Calculated properties

With r2SCAN, we obtain for BiVO₄(010) (Pbcn) (5.9-Å-thick slab) an ionization potential of 7.73 eV. With r2SCAN+D3(BJ)-ATM, we obtain for Sb_Si in Zn₂GeSi₂O₈ (C2/m) (16.7% Sb doping) a calculated max. energy gap near EF of 1.536 eV and a calculated highest occupied to lowest unoccupied eigenvalue gap of 0.476 eV. Calculations on neutral V_W (14-fold site) in HfTa₅W₆ (C2/m) (vs. pure elements, 24 atoms/cell) with PBEsol yield a formation enthalpy of 2.87 eV. With HSE06, we obtain for Sr₃SeS₂ (P3̄m1) an a-axis length of 4.321 Å, a c lattice constant of 10.60 Å, a density of 3.934 g/cm3, a mean NN distance of 3.045 Å and an average bond length from S to its 6 closest atoms of 3.034 Å. Calculations on Al_Ge in Fe₂CoGe (F4̄3m) (1 in every 8 substituted) with r2SCAN yield an energy of substitution of -0.63 eV. Calculations on V₂GaC(101̄0) (P6₃/mmc) (5.0-Å-thick slab) with HSE06 yield an E_vac − EF of 4.54 eV. Calculations on Cu4Zn2Sn2SeS7 (Cm) (middle pair) with PBEsol+D3(BJ) (remark: doubtful) yield a calculated max. energy gap near EF of 0.426 eV. Calculations on Zr₄Ta₂Si₅ (C2/m) with BEEF-vdW yield a N(E) within ~0.4 eV of EF of 0.465 states/eV per atom. Calculations on Rb₂AgNiF₆(110) (Fm3̄m) (8.9-Å-thick slab) with HSE06 yield a magnetic moment of 0.10 μB/atom. Calculations on HfZrCu₃ (Cmcm) with r2SCAN yield an a-axis length of 3.005 Å, a b lattice parameter of 25.15 Å, a c lattice constant of 4.201 Å, a density of 9.632 g/cm3, a mean NN distance of 2.581 Å and a shortest nearest-neighbor distance of 2.421 Å. With r2SCAN, we obtain for a neutral Zn vacancy in Sc2HfZn6 (P6/mmm) (27-atom cell) a mean outward relaxation of the nearest neighbours around the defect of 0.011 Å and a maximum atomic displacement in the host lattice of 0.210 Å. Calculations on O_S (4-fold site) in CaBiS₂Br (C2/m) (1 in every 12 substituted) with r2SCAN+D3(BJ)-ATM (remark: doubtful: it includes the strain energy of another functional's geometry) yield an energy of substitution of -1.04 eV. Calculations on N_Se in Ti₅Se₄ (I4/m) (1 in every 12 substituted) with HISS yield a N(E) within ~0.4 eV of EF of 0.436 states/eV per atom. Calculations on CsCdTlCl₆(112̄0) (P312) (13.6-Å-thick slab) with r2SCAN yield a calculated min. direct gap of 2.373 eV. Calculations on Ru₇Rh₂Pt₅ (P3m1) with r2SCAN+rVV10 (remark: doubtful: it includes the strain energy of another functional's geometry) yield an E_f of 0.02 eV atom⁻¹. With r2SCAN, we obtain for Ta₂WAl(110) (P4/mmm) (4.7-Å-thick slab) a mean NN distance of 2.674 Å, a geometric slab thickness excluding atomic radii of 3.245 Å and a shortest nearest-neighbor distance of 2.605 Å.